[r²SCAN+rVV10] silicon (001) (clean, 2x1 reconstruction), gain peak (mostly the Si-H stretch of SiH bonded to three Si) in the infrared difference spectrum (after less before, reacting groups only, field normal to the surface, 20 cm-1 line width) of the step SnH4(g) → SnH3* + H* (at the two atoms of one dimer (bare Si and bare Si)), lateral cell size 2.4 nm² (remark: the product may have lower forms): harmonic wavenumber = 2160 1/cm